Simulation summary

## ordered Ga0.5Al0.5As (P3m1)
GGA-PBE results
density: 4.327 g/cm³
mean nearest-neighbour distance: 2.483 angstrom
a-axis lattice constant: 4.049 angstrom
unit-cell edge length c: 13.32 angstrom
mean bond length between the As site and its 4 nearest neighbours: 2.486 angstrom

## WReO6 (Pmma)
GGA-PBEsol results
density: 7.208 g/cm³
mean nearest-neighbour distance: 1.877 angstrom
a-axis lattice constant: 5.333 angstrom
lattice parameter b: 3.773 angstrom
unit-cell edge length c: 10.67 angstrom
mean bond length between the Re site and its 6 nearest neighbours: 1.876 angstrom

## Sn2SeTe (R-3m)
GGA-PBEsol results
density: 6.478 g/cm³
mean nearest-neighbour distance: 3.020 angstrom
a-axis lattice constant: 4.324 angstrom
unit-cell edge length c: 21.09 angstrom
mean bond length between the Sn site and its 6 nearest neighbours: 3.055 angstrom

## NbC (P-6m2)
GGA-PBE results
density: 7.495 g/cm³
mean nearest-neighbour distance: 2.276 angstrom
a-axis lattice constant: 3.055 angstrom
unit-cell edge length c: 2.876 angstrom
mean bond length between the C site and its 6 nearest neighbours: 2.276 angstrom
measured: NbC (face-centred cubic, Fm-3m): density = 7.82 g/cm³

## CuGaOS (P3m1)
GGA-PBEsol results
density: 5.072 g/cm³
mean nearest-neighbour distance: 2.101 angstrom
a-axis lattice constant: 3.462 angstrom
unit-cell edge length c: 5.719 angstrom
mean bond length between the Cu site and its 4 nearest neighbours: 2.154 angstrom

## Ga3Al3N5Sb (P3m1)
GGA-PBE results
density: 4.838 g/cm³
mean nearest-neighbour distance: 1.994 angstrom
a-axis lattice constant: 3.170 angstrom
unit-cell edge length c: 19.01 angstrom
mean bond length between the N site and its 4 nearest neighbours: 1.941 angstrom

## CaBPF10 (P-62m)
GGA-PBE results
density: 2.768 g/cm³
mean nearest-neighbour distance: 1.606 angstrom
a-axis lattice constant: 9.893 angstrom
unit-cell edge length c: 5.772 angstrom
mean bond length between the Ca site and its 9 nearest neighbours: 2.468 angstrom

## TiTaCV (R3m)
GGA-PBE results
density: 8.739 g/cm³
mean nearest-neighbour distance: 2.316 angstrom
a-axis lattice constant: 3.008 angstrom
unit-cell edge length c: 21.23 angstrom
mean bond length between the V site and its 12 nearest neighbours: 2.935 angstrom